Simulation summary

Task: estimate the r2SCAN result for BaMg2Ga2N4 in Cm.
Answer: elastic constant (C44) 85.2 GPa, elastic constant (C55) 92.7 GPa, elastic constant (C66) 88.1 GPa, elastic constant (C15) 7.6 GPa, elastic constant (C25) 1.5 GPa and elastic constant (C35) -10.2 GPa

Q: What does r2SCAN give for Ca2Au3Sn in Pmm2?
A: The elastic constant (C11) is 62.2 GPa, the elastic constant (C12) is 30.6 GPa, the elastic constant (C13) is 41.5 GPa, the elastic constant (C22) is 141 GPa, the elastic constant (C23) is 82.6 GPa and the elastic constant (C33) is 129 GPa.

Task: estimate the r2SCAN+rVV10 result for Ba3SeS2 in C2/c.
Answer: elastic constant (C44) 34.5 GPa, elastic constant (C55) 34.6 GPa, elastic constant (C66) 26.1 GPa, elastic constant (C15) -12.1 GPa, elastic constant (C25) 11.9 GPa and elastic constant (C35) -0.2 GPa

Q: What does r2SCAN give for AgCuCdSiS4 in I-4?
A: The elastic constant (C16) is -1.0 GPa.

Q: What does r2SCAN give for HfNiPd in I4mm?
A: The elastic constant (C11) is 191 GPa, the elastic constant (C12) is 182 GPa, the elastic constant (C13) is 131 GPa, the elastic constant (C33) is 264 GPa, the elastic constant (C44) is 58.8 GPa and the elastic constant (C66) is 99.4 GPa.

Q: What does r2SCAN give for Ca2Pt2InGa3 in Cm?
A: The elastic constant (C44) is 64.3 GPa, the elastic constant (C55) is 34.6 GPa, the elastic constant (C66) is 30.0 GPa, the elastic constant (C15) is -3.5 GPa, the elastic constant (C25) is 2.9 GPa and the elastic constant (C35) is -2.8 GPa.

Task: estimate the r2SCAN result for AgCrSe2 in R3m.
Answer: elastic constant (C11) 106 GPa, elastic constant (C12) 39.4 GPa, elastic constant (C13) 53.7 GPa, elastic constant (C33) 144 GPa, elastic constant (C44) 17.4 GPa and elastic constant (C14) -3.8 GPa

Task: estimate the r2SCAN result for ordered Ti3In0.25Ga0.75 in Pmmm.
Answer: elastic constant (C11) 203 GPa, elastic constant (C12) 61.5 GPa, elastic constant (C13) 68.0 GPa, elastic constant (C22) 210 GPa, elastic constant (C23) 66.9 GPa and elastic constant (C33) 215 GPa

Task: estimate the r2SCAN result for ZnTiSb2O6 in P1.
Answer: elastic constant (C44) 37.9 GPa, elastic constant (C55) 36.9 GPa, elastic constant (C66) 19.1 GPa, elastic constant (C14) 11.9 GPa, elastic constant (C15) -21.4 GPa and elastic constant (C16) 19.7 GPa

Q: What does r2SCAN give for YPdPb in P-62m?
A: The elastic constant (C11) is 148 GPa, the elastic constant (C12) is 61.0 GPa, the elastic constant (C13) is 74.8 GPa, the elastic constant (C33) is 111 GPa and the elastic constant (C44) is 51.0 GPa.

Q: What does r2SCAN+rVV10 give for C12H8CdN8 in C2/c?
A: The elastic constant (C11) is 27.0 GPa, the elastic constant (C12) is 11.4 GPa, the elastic constant (C13) is 8.8 GPa, the elastic constant (C22) is 42.3 GPa, the elastic constant (C23) is 8.7 GPa and the elastic constant (C33) is 27.1 GPa.

Q: What does r2SCAN give for Sc3MgGa in Cmcm?
A: The elastic constant (C44) is 71.1 GPa, the elastic constant (C55) is 28.2 GPa and the elastic constant (C66) is 69.7 GPa.